Computed values

- Ga₂Rh₂CoMnTi₂ (#115): r²SCAN states at the Fermi level 0.35 per eV per atom
- YMg11Ag (C2/m): r²SCAN states at the Fermi level 0.36 per eV per atom
- NiAs-type PtSb (P63/mmc): r²SCAN states at the Fermi level 0.45 per eV per atom
- Pt₆La₂SiB (#107): r²SCAN states at the Fermi level 0.45 per eV per atom
- Ga₅PtIrLa (#44): r²SCAN states at the Fermi level 0.30 per eV per atom
- Sc4Rh3Al (P4/mmm): r²SCAN states at the Fermi level 0.48 per eV per atom
- Pt₆ScSb (#123): r²SCAN states at the Fermi level 0.40 per eV per atom
- AlPt₂MgLi₄ (#115): r²SCAN states at the Fermi level 0.29 per eV per atom
- Zn₇AuY₂ (#115): r²SCAN states at the Fermi level 0.51 per eV per atom
- AlPdRhSc (#216): r²SCAN states at the Fermi level 0.58 per eV per atom
- Sc6Ir7Al16 (Fm-3m): r²SCAN states at the Fermi level 0.47 per eV per atom
- RuSc (#74): r²SCAN states at the Fermi level 0.53 per eV per atom